When W₅Si₃ (I4/mcm, tetragonal) (off-stoichiometric, +0.2 at.% Si) is calculated with r2SCAN + transition-state theory with r2SCAN vibrations (remark: this method missed its lab check on diffusion in compounds; leaves out a mechanism that could be faster; a lower path may exist), the Arrhenius activation energy of the c-axis mass-transport diffusion coefficient of W (not the tracer coefficient) at 300 °C is 3.00 eV, the base-10 logarithm of the net-transport diffusion coefficient of tungsten along [001], as distinct from its tracer value, in cm²/s at 100 °C is -43.1, the base-10 logarithm of the net-transport diffusion coefficient of tungsten along [001], as distinct from its tracer value, in cm²/s at 300 °C is -29.0, the base-10 logarithm of the net-transport diffusion coefficient of tungsten along [001], as distinct from its tracer value, in cm²/s at 400 °C is -25.1, the pre-exponential factor of the net-transport (non-tracer) diffusion coefficient of W along the c axis is 0.003 cm²/s and the activation volume for net-transport (non-tracer) diffusion of W along the c axis is 0.01 atomic volumes.

When polar orthorhombic (Pca21) Hf0.5Zr0.5O2 with La on 3.12% of the cation sites, Sc on 3.12% of the cation sites and compensating vacancies on 1.56% of the O sites (stress-free, one quasi-random Hf15Zr15LaScO63 cell) is calculated with HSE (remark: not checked against measurements), the mean high-frequency relative permittivity is 4.52.

We ran HSE06 on r2SCAN geometries on an O atom (bonded to 2 In and 1 Ga; 3.48 Å from the defect) at interstitial H (charge -1; as a hydroxyl; nearest metals Ga at 2.5 Å, Ga at 2.5 Å, In at 2.5 Å, In at 2.6 Å and In at 2.7 Å) in a-InGaO (In:Ga = 3:1) (remark: such values missed their lab check; a learned potential made the glass; metals trap two of the electrons, and in HSE06 such forms are almost never as stable as charge +1) and found that its ¹⁷O quadrupolar coupling constant C_Q is 4.77 MHz.

When the gas-phase dissociative ionization e⁻ + SeCl(NHMe) → Se(NHMe) + Cl⁺ + 2 e⁻ is calculated with ωB97M-V//ωB97X-D3(BJ) (remark: not checked against measurements), the 0 K thermochemical limit for the reaction is 15.55 eV.

We ran r2SCAN+rVV10 on the reaction F* + H* → HF(g) (recombinative desorption) at an atom of a step's edge and the lower terrace's nearest (C-F and Si-H) on otherwise H-covered 4H-SiC(0001) with bilayer steps (2.62 nm² cell) (remark: this method missed its lab check on barriers) and found that its ΔE‡ is 2.56 eV and its backward barrier from the adsorbed products is 0.80 eV.

When the reaction RuO4 → RuO4* (with its Ru=O added across a bond of the surface's Si, which opens) on amorphous Si3N4 with 4.3 F and 4.3 NH per nm² (1.16 nm² cell) is calculated with r2SCAN+rVV10 (remark: not checked against measurements; its edge-sharing tetrahedra may be unusually reactive; one patch of a glass that a learned potential made; the slab has a lower form), the reaction energy from the separated reactants to the adsorbed products, with the surface annealed is -0.26 eV.

When Ga on Si's site next to interstitial Fe in diamond cubic Si (Fd-3m) (charge 0, spin 3/2, about C3v symmetry, nucleus: Si with 4 Si at 2.35 to 2.39 Å and 1 Fe at 2.79 Å, 2.79 Å from the atom with the most spin, mean of 3 alike) is calculated with r2SCAN on HSE06 geometries, the Voronoi spin population of the atom is -0.023 electrons.

We ran rev-vdW-DF2 on CH2CO adsorbed on W(110) (remark: this method missed its lab check on binding energies) and found that its harmonic Gibbs free energy of adsorption at 10 Pa and 200 °C is -1.62 eV, its harmonic Gibbs free energy of adsorption at 10 Pa and 300 °C is -1.34 eV and its harmonic Gibbs free energy of adsorption at 10 Pa and 400 °C is -1.06 eV.

We ran RPBE on a single Ni adatom at a type-A step edge (square microfacet) of Co(0001) and found that its minimum Co distance at the step's foot is 2.38 Å, its q_Bader at the step foot is -0.09 e and its size of the Hirshfeld local spin moment at the step foot is 0.86 μB.

We ran ωB97X-D3(BJ) on the gas-phase silylation Pt(CH3)3Cp + Si2H6 → Pt(SiH3)(CH3)2Cp + SiH3CH3 and found that its entropy change from separated reactants to the transition state on the singlet potential energy surface at 298 K and 1 bar is -206.7 J/(mol K) and its ZPE correction to the singlet barrier height measured from the isolated reactants is 8.0 kJ mol⁻¹.

When a surface O atom (bonded to H and 3 Hf; 2.5 Å below the adsorbate-free surface's top heavy atom) beside reacted MeSO3H (split into CH3O3S (on Hf) and H (on O)) on amorphous HfO₂ surface at a coverage of 6.7 OH per nm² (surface coverage 0.84 nm⁻²) is calculated with r2SCAN on r2SCAN+rVV10 geometries (remark: one small patch, and a learned potential made the glass; other products may be lower), the Bader charge on O in the ground state is -1.36 e and the Q_Bader of O (final state, incl. core-hole charge) is -1.00 e.

When lanthanum incorporated on the tungsten sublattice in tungstenite (WS₂) (P6₃/mmc, hexagonal) is calculated with HSE (remark: not checked against measurements), the highest stable charge q is 0.00 e.

When Mg on Si's site in NiSi (Pnma) is calculated with r²SCAN, the Ω_rel (supercell size: 192 sites) is 4.0 Å³, the shortest defect–Ni distance is 2.43 Å, the Mg defect-atom offset from the site center, Δr is 0.19 Å and the Bader charge on the Mg point-defect atom is 1.59 e.

When the gas-phase reaction TiCp2Cl2 → TiCp2Cl + Cl is calculated with PBE0-D3(BJ), the Ti-L bond length in the reactant (L = leaving ligand, bound through Cl) is 2.319 Å, the summed Wiberg-Mayer bond order to the departing ligand is 0.79, the relaxed force constant (1/compliance constant) of the scissile bond is 143 N/m, the Bader charge of the leaving ligand in the reactant is -0.64 e and the vertical electronic dissociation energy (unrelaxed fragments) is 359 kJ mol⁻¹.

When an F atom (in F4W; bonded to W, and to Mo of the surface; one of 3 alike) of the adsorbed product of the step WF5* → WF4* + F* (earlier: WF6 dissociates at its bond to F) on bare Mo(110) (coverage 0.89 per nm²) is calculated with r2SCAN+rVV10 (remark: the product may have lower forms), the internuclear distance of the fluorine-tungsten bond is 1.96 Å, the distance from adsorbate F to the bonded surface Mo atom is 2.29 Å and the vertical distance above the highest heavy atom of the adsorbate-free surface is 2.3 Å.

We ran r2SCAN-D4/SMD//B3LYP-D4 on the aqueous oxidation of the Si-Si bond of SiH2(OH)-SiF3 (a cluster model of silicon) by HO2⁻ (3 further explicit waters, etchant at 1 mol/L, an alternative to the lowest path found, multistep oxidation) (remark: this method missed its lab check) and found that its Gibbs free energy barrier at 25 °C (largest rise from the reactants or any preceding minimum) is 11.2 kJ mol⁻¹.

When single Pt adatom on a free-standing pristine GaS monolayer (saddle-point geometry for through-sheet diffusion) is calculated with r2SCAN+rVV10, the deformation energy of the sheet is 3.16 eV.

When the aqueous reaction HOOCCOOH + Sn(OH)3(OGa(OH)2(H2O)) → Ga(OH)2(OC(O)(C(O)(OH)))(H2O) + Sn(OH)4 (solutes in molecular (undissociated) form, 1 M in pure water, implicit solvation only) is calculated with LC-ωPBE-D3(BJ)/SMD//B3LYP-D4 (remark: checked against only a few measurements), the Gibbs free energy of reaction at 25 °C is -25.0 kJ mol⁻¹.

When the ligand transfer O* + SiF4 → O-SiF3* + F*, which hands F to a top Al atom (originally bonded to 3 O) on bare alpha-Al₂O₃(0001) (A = 1.37 nm² per surface cell) is calculated with r2SCAN+rVV10, the ΔZPE_ads (before reaction) is 0.03 eV and the ZPE correction to the reaction energy (separated reactants → product) is 0.01 eV.

We ran r2SCAN+rVV10//rev-vdW-DF2 on the surface reaction SiClCH₃* → SiCH₃* + Cl* on the Si-terminated IrSi(011) surface (axes b < a < c) (remark: the same calculation in rev-vdW-DF2 missed its lab check) and found that its forward activation barrier from the adsorbed reactant is 0.28 eV.

When N transfer from adsorbed HfNBr₂ to the Hf/N-terminated HfN(100) surface to give HfBr₂* and N* is calculated with harmonic transition-state theory on RPBE//rev-vdW-DF2 (remark: the program warned about an electronic state), the base-10 logarithm of the forward reaction rate constant in s⁻¹ at 200 °C is -20.6, the base-10 logarithm of the forward reaction rate constant in s⁻¹ at 300 °C is -14.8, the base-10 logarithm of the forward reaction rate constant in s⁻¹ at 400 °C is -10.7 and the 300 °C reverse rate constant per site at unit coverages, log10(k/s⁻¹) is 6.4.

We ran ωB97M-V//ωB97X-D3(BJ) on the gas-phase ion-pair formation e⁻ + V(NMe2) → V⁺ + NMe2⁻ + e⁻ (remark: not checked against measurements; unsure, as CCSD(T) disagrees) and found that its 0 K thermochemical limit for the reaction is 8.94 eV.

We ran PBEsol on HSE06 geometries on phosphorus incorporated on the silicon sublattice in hafnon (HfSiO₄) (charge -2, spin 1/2, about C1 symmetry, nucleus: O with 2 Hf at 1.93 to 2.01 Å, 2.62 Å from the atom with the most spin) (remark: this charge is never the stable one) and found that its isotropic ¹⁷O hyperfine constant A_iso is -28.9 MHz, its anisotropic ¹⁷O hyperfine coupling constant b (A∥ = a + 2b) is -3.11 MHz, its C_Q(¹⁷O) is 1.22 MHz and its Voronoi spin population of the atom is 0.034 electrons.

When the dissociation of InFBr into InF and Br in the gas phase is calculated with PBE0-D3(BJ)//ωB97X-D3(BJ) (remark: not checked against measurements), the bond cleavage energy at 0 K is 1.37 eV.